According to r2SCAN, S on the O site (S(O)) (next to 4 Ba and 2 La) in LaBa3O4 in #2 (1 in 16) has a lattice constant a of 3.855 Å, a lattice constant b of 6.734 Å, a lattice constant c of 6.748 Å, a mean distance from the doped site to its 6 nearest neighbours of 2.923 Å and a change in volume per atom of 3.419 %.
According to r2SCAN, N on the C site (N(C)) (site 6 of 6) in AlMo2Ti2C3 in #156 (16.7% N) has a lattice constant a of 3.038 Å, a lattice constant c of 23.63 Å, a mean distance from the doped site to its 6 nearest neighbours of 2.196 Å and a change in volume per atom of -0.190 %.